Simulation summary

scalar-relativistic Hartree-Fock gives an isolated Si⁰–Cd⁰ atom pair (lowest electronic state found, classical scattering by the repulsive part of the potential, by centre-of-mass energy) (remark: not checked against measurements) a transport cross-section σ_tr at E = 100 eV of 3.80 Å², a transport cross-section σ_tr at E = 300 eV of 2.34 Å², a transport cross-section σ_tr at E = 1000 eV of 1.19 Å² and a transport cross-section σ_tr at E = 3000 eV of 0.568 Å².
ωB97M-V//r²SCAN+rVV10 predicts that the reaction MoOF4 → MoOF3* + F* on amorphous HfO2 surface with an OH density of 6.7 nm⁻² (1.19 nm² cell) (remark: not checked against measurements; one patch of a glass that a learned potential made; other bonds change too) has a reaction energy to the adsorbed products, relative to the separated reactants of -2.33 eV.
HSE06//r²SCAN+rVV10 predicts that AlN(10-10), with one NH2 on each top Al and one H on each top N, after replacing 4.3 NH2 per nm² by F (0.93 nm² cell) has a ΔE_vac vs. the unmodified surface (referenced to the potential deep in the slab) of 1.45 eV.
HSE06 on r²SCAN geometries gives an O atom (bonded to 3 In; to 3 In and 1 Ga without the defect; 2.80 Å from the defect) at an O vacancy (charge 0; the missing O was bonded to 1 In and 2 Ga; nearest metals Ga at 1.4 Å, In at 1.9 Å, Ga at 2.0 Å, In at 3.5 Å and In at 3.6 Å) in amorphous In-Ga-Zn oxide (In:Ga:Zn = 4:1:1) (remark: such values missed their lab check; a learned potential made the glass) a NQCC C_Q for ¹⁷O of 3.35 MHz.